Calculated properties

1. non-crystalline In0.71Ga0.23Sn0.06Ox: r2SCAN+rVV10 (remark: a learned potential made the glass; this method failed its lab check; its conductivities tend to be low) thermal conductivity at 100 K from Allen-Feldman theory 0.449 W m⁻¹ K⁻¹, thermal conductivity at 150 K from Allen-Feldman theory 0.587 W m⁻¹ K⁻¹, thermal conductivity at 200 K from Allen-Feldman theory 0.681 W m⁻¹ K⁻¹, thermal conductivity at 250 K from Allen-Feldman theory 0.746 W m⁻¹ K⁻¹, thermal conductivity at 400 K from Allen-Feldman theory 0.844 W m⁻¹ K⁻¹, thermal conductivity at 500 K from Allen-Feldman theory 0.873 W m⁻¹ K⁻¹
2. non-crystalline Hf0.83Pb0.12Si0.05O1.88: r2SCAN+rVV10 (remark: a learned potential made the glass; this method failed its lab check; its conductivities tend to be low) thermal conductivity at 600 K from Allen-Feldman theory 0.848 W m⁻¹ K⁻¹
3. non-crystalline hafnium silicon oxynitride (Si/(Hf+Si) = 0.13, N/(N+O) = 0.31): r2SCAN+rVV10 (remark: a learned potential made the glass; this method failed its lab check; its conductivities tend to be low) thermal conductivity at 100 K from Allen-Feldman theory 0.386 W m⁻¹ K⁻¹, thermal conductivity at 150 K from Allen-Feldman theory 0.529 W m⁻¹ K⁻¹, thermal conductivity at 200 K from Allen-Feldman theory 0.642 W m⁻¹ K⁻¹, thermal conductivity at 250 K from Allen-Feldman theory 0.727 W m⁻¹ K⁻¹, thermal conductivity at 400 K from Allen-Feldman theory 0.869 W m⁻¹ K⁻¹, thermal conductivity at 500 K from Allen-Feldman theory 0.914 W m⁻¹ K⁻¹
4. amorphous C38Si38H24 at 1.773 g/cm³: r2SCAN+rVV10 (remark: a learned potential made the glass; this method failed its lab check; its conductivities tend to be low) thermal conductivity at 100 K from Allen-Feldman theory 0.281 W m⁻¹ K⁻¹, thermal conductivity at 150 K from Allen-Feldman theory 0.414 W m⁻¹ K⁻¹, thermal conductivity at 200 K from Allen-Feldman theory 0.508 W m⁻¹ K⁻¹, thermal conductivity at 250 K from Allen-Feldman theory 0.575 W m⁻¹ K⁻¹, thermal conductivity at 400 K from Allen-Feldman theory 0.685 W m⁻¹ K⁻¹, thermal conductivity at 500 K from Allen-Feldman theory 0.721 W m⁻¹ K⁻¹
5. non-crystalline Si0.57Y0.27Al0.16O1.785: r2SCAN+rVV10 (remark: a learned potential made the glass; this method failed its lab check; its conductivities tend to be low) thermal conductivity at 100 K from Allen-Feldman theory 0.417 W m⁻¹ K⁻¹, thermal conductivity at 150 K from Allen-Feldman theory 0.571 W m⁻¹ K⁻¹, thermal conductivity at 200 K from Allen-Feldman theory 0.678 W m⁻¹ K⁻¹, thermal conductivity at 250 K from Allen-Feldman theory 0.754 W m⁻¹ K⁻¹, thermal conductivity at 400 K from Allen-Feldman theory 0.887 W m⁻¹ K⁻¹, thermal conductivity at 500 K from Allen-Feldman theory 0.934 W m⁻¹ K⁻¹
6. non-crystalline silicon aluminum boron oxynitride (Al/(Si+Al+B) = 0.24, B/(Si+Al+B) = 0.06, N/(N+O) = 0.68): r2SCAN+rVV10 (remark: a learned potential made the glass; this method failed its lab check; its conductivities tend to be low) thermal conductivity at 100 K from Allen-Feldman theory 0.497 W m⁻¹ K⁻¹, thermal conductivity at 150 K from Allen-Feldman theory 0.797 W m⁻¹ K⁻¹, thermal conductivity at 200 K from Allen-Feldman theory 1.03 W m⁻¹ K⁻¹, thermal conductivity at 250 K from Allen-Feldman theory 1.20 W m⁻¹ K⁻¹, thermal conductivity at 400 K from Allen-Feldman theory 1.50 W m⁻¹ K⁻¹, thermal conductivity at 500 K from Allen-Feldman theory 1.61 W m⁻¹ K⁻¹
7. non-crystalline silicon lanthanum aluminum oxynitride (La/(Si+La+Al) = 0.3, Al/(Si+La+Al) = 0.05, N/(N+O) = 0.19): r2SCAN+rVV10 (remark: a learned potential made the glass; this method failed its lab check; its conductivities tend to be low) thermal conductivity at 600 K from Allen-Feldman theory 0.872 W m⁻¹ K⁻¹
8. amorphous Si70Ge20Sr10 oxide: r2SCAN+rVV10 (remark: a learned potential made the glass; this method failed its lab check; its conductivities tend to be low) thermal conductivity at 100 K from Allen-Feldman theory 0.407 W m⁻¹ K⁻¹, thermal conductivity at 150 K from Allen-Feldman theory 0.542 W m⁻¹ K⁻¹, thermal conductivity at 200 K from Allen-Feldman theory 0.632 W m⁻¹ K⁻¹, thermal conductivity at 250 K from Allen-Feldman theory 0.695 W m⁻¹ K⁻¹, thermal conductivity at 400 K from Allen-Feldman theory 0.808 W m⁻¹ K⁻¹, thermal conductivity at 500 K from Allen-Feldman theory 0.850 W m⁻¹ K⁻¹